the VV⁰ defect in cubic SiC with three tin atoms in back positions at a strain of (−0.5, −0.5, −0.5)% was studied in VASP (PBE), where its zero-field splitting parameter D equals 1549 MHz, its non-axial zero-field splitting parameter E equals 1.09 MHz, its A_iso(¹³C, C1) equals 77.2 MHz and its anisotropic hyperfine constant b of ¹³C at C1 equals 19.7 MHz.

the NV⁻ defect in diamond strained by (+1.25, +1.25, 0)% was studied in VASP (PBE), where its zero-field splitting parameter D equals 2770 MHz and its anisotropic hyperfine constant b of ¹³C at C1 equals 26.4 MHz.